| Compound | Symmetry | Case | Functional | Vacuum work function [eV] |
|---|---|---|---|---|
| zirconium cobalt silicide (ZrCo₂Si₂) | I4/mmm, tetragonal | (105)-oriented surface, spin-restricted | r2SCAN meta-GGA | 4.14 |
| erbium iridium boride (Er₂Ir₆B) | Fm3̄m, cubic | (110)-oriented surface | DFT (PBEsol) | 4.43 |
| B2 YRh (110) | Pm3̄m, cubic | - | r2SCAN meta-GGA | 3.59 |
| Tl₂Cu₂ZrTiTe₆ (100) | C2/m, monoclinic | - | DFT (PBEsol) | 3.86 |